PBE+D3(BJ) run on Sn4S5Se3 [Cm, #8], Cm order with 54% unlike pairs finished: relative energy taking the Cm atomic ordering with 33% unlike-species pairs as zero = -3.890 meV atom⁻¹